Calculated properties

Calculations on ordered K0.5Li1.5PaSe3 (space group #12) with r²SCAN+rVV10 yield an effective electron mass in the c direction of 8.6 mₑ and an effective electron mass in the b direction of 11 mₑ. With r²SCAN+U+rVV10, we obtain for NaPbMnCl6 (space group C2) an effective mass m_n* for electrons 9° away from [101] of 1.1 mₑ, an effective electron mass in the b direction of 5.5 mₑ and an effective mass m_n* for electrons 3° away from [10−1] of 7.1 mₑ. With r²SCAN+rVV10, we obtain for C12H13NOS (space group P21) an effective electron mass in the b direction of 5.7 mₑ and an electron effective mass in a direction tilted 2 degrees from the a axis of 11 mₑ. With r²SCAN+rVV10, we obtain for the cesium yttrium telluride CsYTe4 (space group #125) a m_e* in the ab plane of 0.42 mₑ and an effective electron mass in the c direction of 4.6 mₑ. With r²SCAN+rVV10, we obtain for YMgInCl6 (space group P-31c) a m_e* in the ab plane of 2.9 mₑ and an effective electron mass in the c direction of 2.5 mₑ. Calculations on the indium telluride In2Te3 (space group #9) with r²SCAN+rVV10 yield an electron effective mass perpendicular to the ab plane of 0.12 mₑ, a conduction-band effective mass along a of 0.15 mₑ and an effective electron mass in the b direction of 0.17 mₑ. Experimentally, In2Te3 (α, cubic, F-43m) has an electron mass of 0.7 m_e. Calculations on CuSeO3 (space group #14) with r²SCAN+rVV10 yield an effective electron mass in the b direction of 14 mₑ, an electron effective mass along a direction 17° from [001] of 18 mₑ and an electron effective mass m* along a direction tilted 17° from the reciprocal axis a* of 50 mₑ. Calculations on the thulium iron oxide TmFeO3 (space group #185) with r²SCAN+U yield a m_e* in the ab plane of 4.4 mₑ.